DFT results

GaBNP (P3m1) by BLYP -> direction-averaged hole mass mh (harmonic mean) 0.381 m_e
Ba3Sb2 (P-3m1) by v2-sregTM -> direction-averaged hole mass mh (harmonic mean) 0.291 m_e
Al4PAs2Sb (R3m) by r2SCAN meta-GGA -> direction-averaged hole mass mh (harmonic mean) 0.284 m_e
BaZrAs2O8 (P-3) by r2SCAN meta-GGA (remark: doubtful) -> direction-averaged hole mass mh (harmonic mean) 2.187 m_e
ZnBeSi2As4 (I-4) by DFT (PBEsol) -> direction-averaged hole mass mh (harmonic mean) 0.203 m_e, VRH shear modulus G 50.87 GPa, Hill-averaged Young's modulus 125.5 GPa, second-order elastic constant C11 126.4 GPa, second-order elastic constant C12 53.59 GPa
scandium gallium nitride Sc2Ga3N5 (Imm2) by DFT (PBEsol) -> direction-averaged hole mass mh (harmonic mean) 0.750 m_e, VRH shear modulus G 64.32 GPa, Hill-averaged Young's modulus 170.8 GPa, Poisson's ratio νH in the Hill approximation 0.328, polycrystalline longitudinal sound velocity 7.146 km s⁻¹
In3Al2PAs4 (R3m) by DFT (PBEsol) -> direction-averaged hole mass mh (harmonic mean) 0.100 m_e, VRH shear modulus G 32.07 GPa, Hill-averaged Young's modulus 82.39 GPa, second-order elastic constant C11 112.5 GPa, second-order elastic constant C12 42.08 GPa
Sc2In3AlN6 (Cmmm) by EV93 -> direction-averaged hole mass mh (harmonic mean) 0.550 m_e
rubidium rhodium telluride RbRhTe2 (R3m) by MS1 -> direction-averaged hole mass mh (harmonic mean) 1.356 m_e
sodium silver carbide NaAgC2 (P4/mmm) by r2SCAN meta-GGA -> direction-averaged hole mass mh (harmonic mean) 0.894 m_e
Sr2Zn2O2SeTe (P3m1) by DFT (PBEsol) -> direction-averaged hole mass mh (harmonic mean) 0.304 m_e, VRH shear modulus G 27.53 GPa, Hill-averaged Young's modulus 70.99 GPa, second-order elastic constant C11 106.3 GPa, second-order elastic constant C12 49.02 GPa
BaCaH2O2At2 (Cm) by r²SCAN+D3(BJ) -> direction-averaged hole mass mh (harmonic mean) 0.915 m_e, Γ-point frequency of the computational cell's topmost phonon branch 3764 1/cm, excess enthalpy over a mechanical mixture of C2/m CaHOAt and C2/m BaHOAt 15.24 meV per atom